DFT results

Task: estimate the GFN1-xTB (tight binding) result for B3N2P (I-4m2) (ε_biax = +2% in the (100) plane).
Answer: total energy per atom referenced to zero strain 12.97 meV atom⁻¹ and ⟨σ_∥⟩ (tension positive) 12.88 GPa

Task: estimate the DFT (PBEsol) result for L12 Ni3Si.
Answer: polycrystalline longitudinal elastic wave velocity v_l 6.961 km/s, shear sound speed (polycrystalline) 3.799 km/s and Θ_D (elastic) 578.4 K

Task: estimate the DFT (PBEsol) result for ScAgSe2 (P-3m1) (-0.75% biaxial strain in the (0001) plane).
Answer: cell volume per atom 20.6 Å^3/atom

Task: estimate the DFT (PBEsol) result for Cd4TeSe3 (P-43m).
Answer: K_0 49 GPa

Q: What does PET-OMAD-S (machine-learned potential) give for CuIr (P4/mmm)?
A: The cell volume per atom is 12.9 Å^3/atom.

Q: What does DFT (PBEsol) give for TaVC2 (P-3m1)?
A: The density is 10.24 g/cm^3, the average distance from each atom to its closest neighbor is 2.158 Å, the unit-cell parameter a is 3.009 Å, the cell parameter along the c axis is 5.294 Å and the ⟨d⟩ from the Ta site to its 6 NNs is 2.238 Å.

Task: estimate the DFT (LDA) result for half-Heusler LiZnN (ε_biax = -1.5% in the (111) plane).
Answer: total energy per atom referenced to zero strain 3.909 meV atom⁻¹ and ⟨σ_∥⟩ (tension positive) -4.586 GPa

Experiment gives ZnO (hexagonal, P63mc) at ambient pressure an electron mass of 0.27 m_e (300 K).
Task: estimate the revPBE+D3(BJ) result for B3 ZnO (pressure: 12 GPa).
Answer: electron effective mass 0.16 mₑ